First-principles data

We ran r2SCAN's bands fitted to HSE06's (without spin-orbit coupling) on ordered Bi₂Te₁.₅S₁.₅ (R3m, #160) (temperature: 600, bands: hse06, carriers: holes, doping: 19) and found that its E_g (HSE06) of the input bands is 0.57 eV.

When BaAgSeF (P4/nmm, #129) (temperature: 300, bands: hse06, carriers: electrons, doping: 19) is calculated with r2SCAN's bands fitted to HSE06's (without spin-orbit coupling), the E_g (HSE06) of the input bands is 2.27 eV.

We ran r2SCAN's bands fitted to HSE06's (without spin-orbit coupling) on SbSiTe₃ (R3̄, #148) (temperature: 600, bands: hse06, carriers: electrons, doping: 19) and found that its E_g (HSE06) of the input bands is 0.92 eV.

We ran r2SCAN's bands fitted to HSE06's (without spin-orbit coupling) on ordered GaSb₀.₇₅As₀.₂₅ (P4̄3m, #215) (temperature: 900, bands: hse06, carriers: electrons, doping: 19) and found that its E_g (HSE06) of the input bands is 0.48 eV.

When PbSb₂Te₄ (R3̄m, #166) (temperature: 600, bands: hse06, carriers: holes, doping: 19) is calculated with r2SCAN's bands fitted to HSE06's (without spin-orbit coupling), the E_g (HSE06) of the input bands is 0.62 eV.

We ran r2SCAN's bands fitted to HSE06's (without spin-orbit coupling) on Sr2SbBr (R-3m) (temperature: 900, bands: hse06, carriers: holes, doping: 19) and found that its E_g (HSE06) of the input bands is 1.61 eV.

When hexagonal antiperovskite Ba₃BiN (temperature: 600, bands: hse06, carriers: holes, doping: 19) is calculated with r2SCAN's bands fitted to HSE06's (without spin-orbit coupling), the E_g (HSE06) of the input bands is 1.47 eV.

We ran r2SCAN's bands fitted to HSE06's (without spin-orbit coupling) on Bi₂In₄Se₉ (P3̄c1, #165) (temperature: 300, bands: hse06, carriers: electrons, doping: 19) and found that its E_g (HSE06) of the input bands is 1.29 eV.

When SiTe₂ (C2/c, #15) (temperature: 600, bands: hse06, carriers: holes, doping: 19) is calculated with r2SCAN's bands fitted to HSE06's (without spin-orbit coupling), the E_g (HSE06) of the input bands is 1.32 eV.

When Ba3Mo2O9 (R-3c) (temperature: 900, bands: hse06, carriers: electrons, doping: 19) is calculated with r2SCAN's bands fitted to HSE06's (without spin-orbit coupling), the E_g (HSE06) of the input bands is 4.21 eV.

We ran r2SCAN's bands fitted to HSE06's (without spin-orbit coupling) on Sc₂GeI₂ (R3̄m, #166) (temperature: 900, bands: hse06, carriers: holes, doping: 19) and found that its E_g (HSE06) of the input bands is 0.41 eV.

When chalcopyrite BeSnAs₂ (temperature: 900, bands: hse06, carriers: holes, doping: 19) is calculated with r2SCAN's bands fitted to HSE06's (without spin-orbit coupling), the E_g (HSE06) of the input bands is 1.33 eV.

When BaHgO₂ (R3̄m, #166) (temperature: 300, bands: hse06, carriers: electrons, doping: 19) is calculated with r2SCAN's bands fitted to HSE06's (without spin-orbit coupling), the E_g (HSE06) of the input bands is 3.99 eV.

We ran r2SCAN's bands fitted to HSE06's (without spin-orbit coupling) on stannite CuZn₂GaSe₄ (I4̄2m, #121) (temperature: 600, bands: hse06, carriers: holes, doping: 19) and found that its E_g (HSE06) of the input bands is 1.80 eV.